Q: What does r2SCAN give for a Zn atom (neighbours O at 1.92, 1.95 and 1.99 Å; H at 1.73 Å; nearest metal Zn at 2.98 Å; 1.73 Å from the defect) at an O vacancy holding one H (charge -1; as H on metal; the missing O was bonded to 1 In, 2 Ga and 1 Zn; nearest metals Zn at 1.8 Å, In at 2.2 Å, Ga at 2.4 Å, Ga at 3.1 Å and Zn at 3.4 Å) in amorphous indium gallium zinc oxide with an atomic ratio of In:Ga:Zn = 1:2:1 (remark: not checked against measurements; a learned potential made the glass; it may ionize in a larger cell; metals trap two of the electrons, and in HSE06 such forms are almost never as stable as charge +1; without the cell's charged background, about 0.2 eV higher per unit of positive charge; with the core hole its sign may differ)?
A: The initial-state zinc 1s core-electron binding energy minus its mean value in the film without defects is 0.30 eV and the change in the atom's initial-state Zn 1s binding energy on introducing the defect is 0.72 eV.

Task: estimate the rev-vdW-DF2 result for an antiparallel bilayer of PtS2 in AbC AcB stacking (under a vertical pressure of 8 GPa, sites lettered from the bottom, anions in capitals) (remark: not checked against measurements; sensitive to the choice of valence shells).
Answer: d$_{int}$ (distance between the layers' facing atomic planes) 2.278 Å

Task: estimate the r2SCAN (VASP) result for Al-site S at the (111) ISF in Al [Fm-3m].
Answer: relaxation volume far from the fault 5.3 Å³

Task: estimate the r2SCAN+rVV10 result for the reaction C6H6N* + H2O → aniline + OH* at a full inhibitor layer of aniline (bound by aniline + OH* → C6H6N* + H2O; 3.9 per nm²) on OH-terminated amorphous Ta$_{2}$O$_{5}$ (4.7 OH nm⁻²) (1.27 nm² periodic slab model) (remark: this method missed its lab check on layers' densities and losses; one patch of a glass that a learned potential made; the slab has a lower form).
Answer: activation energy E$_{a}$ referenced to the adsorbed state 0.60 eV, apparent activation energy relative to the separated reactants -0.31 eV, reaction energy from the separated reactants to the adsorbed products -1.32 eV, ΔE$_{rxn}$ (separated reactants → separated products) 0.04 eV and ΔE$_{des}$ (gaseous product) 1.36 eV

Task: estimate the transition-state theory on rev-vdW-DF2 with r2SCAN+rVV10's prefactor result for one Cu atom adsorbed on Si(111) with each topmost Si atom capped by a single Cl (remark: the same calculation in r2SCAN+rVV10 missed its lab check on barriers).
Answer: site-to-site jump frequency per path along the easiest direction at 25 °C 2.6e+10 s⁻¹ and site-to-site jump frequency per path along the easiest direction at 100 °C 6e+10 s⁻¹

Q: What does B2GP-PLYP-D3(BJ)//ωB97X-D3(BJ) give for the gas-phase dissociative electron attachment e⁻ + SeCl(OMe) → SeCl + OCH3⁻ (remark: not checked against measurements)?
A: The thermochemical threshold E$_{th}$(0 K) is 0.82 eV.

Q: What does HSE06 on r2SCAN geometries give for an O atom (bonded to 2 In and 1 Ga at 1.91 to 2.19 Å) in amorphous In-Ga oxide (In:Ga = 2:1) (defect-free, quenched sample 1) (remark: such values missed their lab check; a learned potential made the glass)?
A: The ¹⁷O quadrupolar coupling constant C_Q is 4.75 MHz.

Task: estimate the r2SCAN-D4//PBE0-D3(BJ) result for the gas-phase reaction Ni(Me-amd)2 → Ni(Me-amd) + Me-amd (Me-amd: N,N'-dimethylacetamidinato) (remark: not checked against measurements).
Answer: bond dissociation enthalpy (BDE) at 298 K 368.8 kJ/mol